We ran r²SCAN+rVV10 on the reaction Si-F + HF → Si-F + HF of one molecule with one Si-F bond in amorphous Si36F8O68 representing fluorosilicate glass (SiOF) with 7 at.% F (at one 1.59 Å bond picked as typical, with the attacked Si bonded to 1 F and 3 O, and the leaving F to 1 Si, with the molecule beside it, before it reacts) (remark: the glass is a bond-switching model) and found that its distance from the attacked Si to the leaving F is 1.59 Å, its distance from the attacked Si to the molecule's F is 4.32 Å, its distance from the molecule's F to the transferred H is 0.94 Å and its distance from the leaving F to the transferred H is 4.42 Å.